KBaRe2O6 (space group #123); DFT-r2SCAN; maximum local magnetic moment: 0.75 Bohr magnetons; net magnetization: 0.00 T; magnitude of the spin polarisation P at the Fermi energy: 0.0 %; energetic preference for ferromagnetism over the lowest-lying alternative ordering: -132 meV per magnetic atom